{"compound": "ordered Mo0.75W0.25O3", "space_group": "Cm, monoclinic", "method": "PET-MAD-S 1.6 (machine-learned potential)", "remark": "doubtful: the cell and its end members may not have kept one structure", "E_mix (ref. WO3 and MoO3, both P-421m) [meV per atom]": 3.387}